Q: What does r2SCAN meta-GGA give for Pt₃Zn₄ (#166)?
A: The average QTAIM charge of Pt is -0.81 e and the average QTAIM charge of Zn is 0.61 e.

Task: estimate the r2SCAN meta-GGA result for Ti₅Fe₄Al (#123).
Answer: average QTAIM charge of Ti 1.16 e, average QTAIM charge of Fe -1.26 e and average QTAIM charge of Al -0.77 e

Q: What does r2SCAN meta-GGA give for PdInGe (F-43m)?
A: The average QTAIM charge of Pd is -0.73 e, the average QTAIM charge of In is 0.70 e and the average QTAIM charge of Ge is 0.03 e.

Q: What does r2SCAN+rVV10 give for Nb3Br8 (R-3m)?
A: The average QTAIM charge of Nb is 1.43 e and the average QTAIM charge of Br is -0.54 e.

Q: What does r2SCAN meta-GGA give for NbCoRhIn (#216)?
A: The average QTAIM charge of Nb is 1.18 e, the average QTAIM charge of Co is -0.26 e, the average QTAIM charge of Rh is -1.19 e and the average QTAIM charge of In is 0.28 e.

Task: estimate the r2SCAN meta-GGA result for CaLaSi (#62).
Answer: average QTAIM charge of Ca 1.25 e, average QTAIM charge of La 1.11 e and average QTAIM charge of Si -2.36 e

Task: estimate the r2SCAN meta-GGA result for La₂Rh₂Al (#71).
Answer: average QTAIM charge of La 1.32 e, average QTAIM charge of Rh -1.79 e and average QTAIM charge of Al 0.95 e

Q: What does r2SCAN meta-GGA give for Zr₂NiPt (#11)?
A: The average QTAIM charge of Zr is 1.64 e, the average QTAIM charge of Ni is -1.19 e and the average QTAIM charge of Pt is -2.08 e.

Task: estimate the r2SCAN meta-GGA result for HfVRu₂ (#225).
Answer: average QTAIM charge of Hf 1.57 e, average QTAIM charge of V 1.07 e and average QTAIM charge of Ru -1.32 e

Task: estimate the r2SCAN meta-GGA result for HfNbC₂ (#123).
Answer: average QTAIM charge of Hf 2.04 e, average QTAIM charge of Nb 1.86 e and average QTAIM charge of C -1.95 e

Task: estimate the r2SCAN+rVV10 result for C₁₇H₁₁NO₄ (#2).
Answer: average QTAIM charge of C 0.30 e, average QTAIM charge of H 0.09 e, average QTAIM charge of O -1.19 e and average QTAIM charge of N -1.27 e

Q: What does r2SCAN meta-GGA give for FeIr₃ (#123)?
A: The average QTAIM charge of Fe is 0.72 e and the average QTAIM charge of Ir is -0.24 e.

Task: estimate the r2SCAN meta-GGA result for ScIrZn₂ (#139).
Answer: average QTAIM charge of Sc 1.59 e, average QTAIM charge of Ir -1.52 e and average QTAIM charge of Zn -0.04 e

Task: estimate the r2SCAN meta-GGA result for Ti8Ta2Nb (C2/m).
Answer: average QTAIM charge of Ti 0.60 e, average QTAIM charge of Ta -1.68 e and average QTAIM charge of Nb -1.45 e

Task: estimate the r2SCAN meta-GGA result for Ca₉Sn₃N₂ (#164).
Answer: average QTAIM charge of Ca 1.31 e, average QTAIM charge of Sn -2.42 e and average QTAIM charge of N -2.03 e

Task: estimate the r2SCAN+rVV10 result for Sr4Se3 (R-3m).
Answer: average QTAIM charge of Sr 1.34 e and average QTAIM charge of Se -1.54 e